HSE06 run on V_O–2H complex near the interface of SiO2 on the polar Al0.25Ga0.75N faces, 1.0 Å into amorphous SiO2 from interface 1 (metal-polar Al0.25Ga0.75N(0001)/SiO2) (remark: one site in one model; includes a wider rearrangement of the stack; the passivant doesn't stay bonded at the defect; not checked against measurements) finished: binding energy (positive if bound) relative to 2 separate atoms of interstitial H 3.8 Å into the amorphous SiO2 (Fermi level at the VBM of Al0.25Ga0.75N) = -2.15 eV